Q: What does DFT (r2SCAN) give for Sc3Zr2Ni2 intermetallic (C2/m, No. 12)?
A: The average net Bader charge per Sc atom is 1.29 e, the average net Bader charge per Zr atom is 0.27 e and the average net Bader charge per Ni atom is -2.21 e.

Q: What does DFT (r2SCAN) give for YAgSiS4 (P21/m, No. 11)?
A: The average net Bader charge per Ag atom is 0.55 e, the average net Bader charge per Y atom is 2.05 e, the average net Bader charge per Si atom is 2.71 e and the average net Bader charge per S atom is -1.33 e.

Task: estimate the DFT (r2SCAN) result for Ti4NbCo3 intermetallic (Pmmm, No. 47).
Answer: average net Bader charge per Ti atom 1.16 e, average net Bader charge per Nb atom -0.71 e and average net Bader charge per Co atom -1.31 e

Task: estimate the DFT (r2SCAN) result for HfAgAuZn intermetallic (F-43m, No. 216).
Answer: average net Bader charge per Hf atom 1.67 e, average net Bader charge per Ag atom -0.27 e, average net Bader charge per Au atom -1.22 e and average net Bader charge per Zn atom -0.18 e

Q: What does DFT (r2SCAN) give for the neodymium platinum antimonide NdPtSb (P63mc, No. 186)?
A: The average net Bader charge per Nd atom is 1.68 e, the average net Bader charge per Pt atom is -1.33 e and the average net Bader charge per Sb atom is -0.35 e.

Task: estimate the r2SCAN+rVV10 result for C7H3NO4Pb (P21/c, No. 14).
Answer: average net Bader charge per Pb atom 1.47 e, average net Bader charge per C atom 0.65 e, average net Bader charge per O atom -1.25 e, average net Bader charge per N atom -1.33 e and average net Bader charge per H atom 0.12 e

Task: estimate the DFT (r2SCAN) result for the chromium silicide CrSi2 (I4/mmm, No. 139).
Answer: average net Bader charge per Cr atom 0.37 e and average net Bader charge per Si atom -0.18 e

Task: estimate the DFT (r2SCAN) result for the sodium lithium tantalum oxide NaLi6TaO6 (R-3m, No. 166).
Answer: average net Bader charge per Na atom 0.89 e, average net Bader charge per Li atom 0.88 e, average net Bader charge per Ta atom 3.00 e and average net Bader charge per O atom -1.53 e

Q: What does DFT (r2SCAN) give for LaYCo2Ga2 (P-3m1)?
A: The average net Bader charge per La atom is 1.39 e, the average net Bader charge per Y atom is 1.62 e, the average net Bader charge per Co atom is -0.73 e and the average net Bader charge per Ga atom is -0.77 e.

Task: estimate the DFT (r2SCAN) result for Ni15InAl4 intermetallic (P4/mmm, No. 123).
Answer: average net Bader charge per Ni atom -0.58 e, average net Bader charge per In atom 0.55 e and average net Bader charge per Al atom 2.03 e

Q: What does r2SCAN+rVV10 give for C15H11ClO2 (P-1, No. 2)?
A: The average net Bader charge per C atom is 0.11 e, the average net Bader charge per H atom is 0.07 e, the average net Bader charge per O atom is -1.14 e and the average net Bader charge per Cl atom is -0.24 e.

Q: What does DFT (r2SCAN) give for Be3N2 (Ia-3)?
A: The average net Bader charge per Be atom is 1.72 e and the average net Bader charge per N atom is -2.59 e.